Computed values

[PW91] NbC (F-43m), (110)-oriented surface, 3.4-Å-thick slab (remark: doubtful: it includes the strain energy of another functional's geometry): surface energy = 2.1 J/m²; vs experimental value: NbC (Fm-3m): mean surface energy 2.35 J/m²
[PBEsol] Ge3Si3P4As2, sulfur replacing arsenic (next to 2 Ge and 1 Si) in a sheet, 16.7% S substitution (remark: doubtful): work function = 3.9 eV
[MACE-MPA-0 (machine-learned potential)] ZrNbC2 (R-3m), (11-20)-oriented surface, 4.8-Å-thick slab: surface energy = 3.0 J/m²
[PBEsol] TaNbO5 (P-1): density = 7.003 g/cm³, mean distance to the nearest neighbour = 1.878 Å, lattice constant a = 4.877 Å, lattice constant b = 5.535 Å, lattice constant c = 6.846 Å, mean distance from Nb to its 6 nearest neighbours = 2.004 Å
[r2SCAN] L10 NiCu, (110)-oriented surface, 13.8-Å-thick slab: calculated band gap = 0.0 eV
[MACE-MPA-0 (machine-learned potential)] ZnSiN2 (P3m1): shear modulus (Hill average) = 87.13 GPa, Young's modulus (Hill average) = 222.3 GPa, elastic constant C11 = 289.1 GPa, elastic constant C12 = 105.1 GPa, elastic constant C13 = 76.16 GPa, elastic constant C33 = 401.7 GPa
[PBE+D3] BiSbTe3 (R3m), 2D slab, 3L: hole mass (harmonic mean over directions) = 0.317 m_e
[PBE] InSe (Pnnm), cadmium replacing indium, 1 out of 16 (remark: doubtful): calculated gap between filled and empty levels = 0.000 eV
[PBE0@PBE] ordered ZnSe0.5Te0.5 (R3m), (11-20)-oriented surface, 6.3-Å-thick slab: ionization energy = 6.4 eV
[LDA] ScRuP (P-62m), neutral P-on-Ru antisite, 27-atom cell, from the pure elements (remark: doubtful: it includes the strain energy of another functional's geometry): formation energy = 1.2 eV
[PBE] IrNiCuAl3 (P4mm): volume = 13 Å³ per atom
[MACE-MPA-0 (machine-learned potential)] SrZnOS (Cmcm): bulk modulus = 59 GPa